Task: estimate the r2SCAN+rVV10 result for monoclinic Ta2O5(100) covered by cubic AlSb(110).
Answer: work of separation (WoS) 0.575 J m-2, minimum distance across the interface d_min 1.81 Å and interfacial dipole 0.219 eV

Q: What does r2SCAN+rVV10 with HSE06 band edges give for monoclinic BaBiO3(10-1) grown on monoclinic SrBiO3(10-1)?
A: The valence band lineup (BaBiO3 measured from SrBiO3) is 0.199 eV and the conduction band lineup (BaBiO3 measured from SrBiO3) is -0.303 eV.

Q: What does r2SCAN+rVV10 give for hexagonal BN(0001) covered by hexagonal Ta2GaC(0001)?
A: The minimum distance across the interface d_min is 2.22 Å and the interfacial dipole is 1.60 eV.

Task: estimate the DFT (r2SCAN) result for SrSi4N6 in No. 8.
Answer: heat of formation -1.3 eV/atom

Q: What does r2SCAN+rVV10 give for P21/c NdPO4(011) on I41/amd SrCu2O2(101)?
A: The work of separation (WoS) is 1.00 J m-2, the minimum distance across the interface d_min is 2.12 Å and the interfacial dipole is 0.566 eV.

Task: estimate the r2SCAN+rVV10 with HSE06 band edges result for cubic InAs(110) grown on cubic CuI(110).
Answer: valence band lineup (InAs measured from CuI) 0.336 eV and conduction band lineup (InAs measured from CuI) -1.93 eV

Q: What does DFT (r2SCAN) give for a-Hf2Ta2O9 on GaN (remark: a learned potential made the glass)?
A: The volumetric mass density of the gate dielectric is 7.56 g/cm³ and the high-frequency dielectric constant of the insulator is 3.90.

Task: estimate the r2SCAN+rVV10 with HSE06 band edges result for trigonal MgI2(0001) grown on rhombohedral GaGeTe(0001).
Answer: valence band lineup (MgI2 measured from GaGeTe) -2.18 eV and conduction band lineup (MgI2 measured from GaGeTe) 1.15 eV

Q: What does r2SCAN+rVV10 with HSE06 band edges give for a cubic Rh(100) contact to cubic CaO(100) (remark: this method failed a lab check: a barrier's change between two metals on one substrate)?
A: The Schottky barrier to the conduction band is 2.52 eV and the Schottky barrier to the valence band is 2.79 eV.

Task: estimate the DFT (r2SCAN) result for Ca/GaP(110).
Answer: interfacial energy γ -2.66 J m-2

Q: What does G0W0 from r2SCAN (with r2SCAN's spin-orbit coupling added) give for chalcopyrite CaGeN2?
A: The calculated minimum direct band gap (G0W0+SOC) is 4.33 eV and the calculated ΔEg (direct minus fundamental, SOC-corrected G0W0) is 0.00 eV.

Task: estimate the r2SCAN+rVV10 result for Pm-3n Nb3Pt(110) on Pnma Rb2ZnCl4(010).
Answer: minimum distance across the interface d_min 2.48 Å and interfacial dipole 0.197 eV

Task: estimate the r2SCAN+rVV10 result for tetragonal XeF2(101) covered by cubic Ar(100).
Answer: work of separation (WoS) 0.120 J m-2, minimum distance across the interface d_min 3.19 Å and interfacial dipole -0.0479 eV

Q: What does r2SCAN+rVV10 give for cubic CaF2(110) covered by cubic KZnF3(100), coincidence cell 2?
A: The work of separation (WoS) is 0.793 J m-2, the minimum distance across the interface d_min is 2.04 Å and the interfacial dipole is 0.995 eV.

Q: What does HSE06+SOC give for the junction between InGaAs (87.5% In) and Al0.625Ga0.375As0.5Sb0.5, pseudomorphic on In0.375Al0.625As(001)?
A: The conduction band lineup (Al0.625Ga0.375As0.5Sb0.5 measured from In0.875Ga0.125As) is 1.12 eV, the valence band lineup (In0.875Ga0.125As measured from Al0.625Ga0.375As0.5Sb0.5) is -0.0205 eV, the calculated energy gap of In0.875Ga0.125As is 0.376 eV and the calculated energy gap of Al0.625Ga0.375As0.5Sb0.5 is 1.48 eV.

Task: estimate the r2SCAN+rVV10 result for rhombohedral BaGeF6(11-20) covered by rhombohedral BaSnF6(11-20).
Answer: work of separation (WoS) 0.788 J m-2, minimum distance across the interface d_min 2.70 Å and interfacial dipole 0.275 eV

Task: estimate the r2SCAN+rVV10 with HSE06 band edges result for F-43m GaAs(111)A on R3m Sb2TeSe2(0001), fit 2.
Answer: valence band lineup (GaAs measured from Sb2TeSe2) 0.752 eV and conduction band lineup (GaAs measured from Sb2TeSe2) 1.55 eV

Task: estimate the r2SCAN+rVV10 result for cubic ScPt3(110) covered by hexagonal Hf(10-11), coincidence cell 2.
Answer: work of separation (WoS) 5.85 J m-2, minimum distance across the interface d_min 2.59 Å and contact potential difference (CPD) -0.755 eV

Task: estimate the r2SCAN+rVV10 result for trigonal CaMg2Sb2(0001) covered by cubic BaO(100).
Answer: work of separation (WoS) 1.04 J m-2, minimum distance across the interface d_min 2.01 Å and interfacial dipole -2.35 eV

Q: What does r2SCAN+rVV10 with HSE06 band edges give for cubic LiI(110) grown on cubic K3AuO(110)?
A: The valence band lineup (LiI measured from K3AuO) is -2.10 eV and the conduction band lineup (LiI measured from K3AuO) is 1.46 eV.

Task: estimate the r2SCAN with HSE06 band edges result for Be on BeTe(110) (remark: this method failed a lab check: a barrier's change between two contacts on one III–V crystal; this method failed a lab check: a barrier's change between two nitrides or other such compounds on Si or Ge).
Answer: Schottky barrier to the conduction band 1.13 eV and Schottky barrier to the valence band 1.28 eV

Q: What does DFT (r2SCAN) give for Y2C3 in I-43d?
A: The calculated band gap Eg is 0.0 eV.
In the lab, it shows a band gap of 0 eV (Pu2C3 type, a metal, no gap).

Q: What does DFT (r2SCAN) give for Hf2Te in C2/m?
A: The magnetization M is 0.0 Bohr magnetons per atom.

Q: What does r2SCAN+rVV10 give for I4/mmm SnF4(001) on F-43m CdS(110), fit 2?
A: The work of separation (WoS) is 0.338 J m-2, the minimum distance across the interface d_min is 2.43 Å and the interfacial dipole is 0.572 eV.

Q: What does r2SCAN+rVV10 with HSE06 band edges give for the single-layer GeS/Tl(0001) interface (remark: this method failed a lab check: a barrier's change between two contacts, against spectra)?
A: The Schottky barrier to the conduction band is 0.685 eV and the Schottky barrier to the valence band is 1.71 eV.

Q: What does HSE06 with r2SCAN's spin-orbit shift give for a bilayer with Mo0.25W0.75Se2 on top of WS2?
A: The calculated energy gap of WS2 is 2.04 eV and the calculated energy gap of Mo0.25W0.75Se2 is 1.74 eV.

Task: estimate the HSE06+SOC result for the junction between SiGe (34.375% Ge) and SiGe (59.375% Ge), pseudomorphic on Si0.5Ge0.5(001).
Answer: conduction band lineup (Si0.40625Ge0.59375 measured from Si0.65625Ge0.34375) 0.231 eV, valence band lineup (Si0.65625Ge0.34375 measured from Si0.40625Ge0.59375) -0.192 eV, calculated energy gap of Si0.65625Ge0.34375 0.916 eV and calculated energy gap of Si0.40625Ge0.59375 0.955 eV

Task: estimate the r2SCAN+rVV10 result for trigonal Ba5Nb4O15(0001) covered by orthorhombic CsCuO(110).
Answer: work of separation (WoS) 0.628 J m-2, minimum distance across the interface d_min 2.70 Å and interfacial dipole -1.39 eV

Q: What does r2SCAN+rVV10 give for rhombohedral B6As(01-12) covered by orthorhombic Ga(111) (remark: this method failed a lab check: work of separation)?
A: The work of separation (WoS) is 2.25 J m-2.

Q: What does r2SCAN+rVV10 with HSE06 band edges give for monoclinic SrSiO3(10-1) grown on orthorhombic Y3TaO7(110)?
A: The valence band lineup (SrSiO3 measured from Y3TaO7) is -0.965 eV and the conduction band lineup (SrSiO3 measured from Y3TaO7) is 0.427 eV.

Task: estimate the r2SCAN+rVV10 result for cubic LaPd3(110) covered by cubic Cs(110).
Answer: work of separation (WoS) 1.14 J m-2, minimum distance across the interface d_min 3.25 Å and contact potential difference (CPD) -2.01 eV

Q: What does r2SCAN+rVV10 give for cubic Li3Sb(100) covered by tetragonal Nb3Si(100)?
A: The minimum distance across the interface d_min is 2.39 Å and the interfacial dipole is 1.60 eV.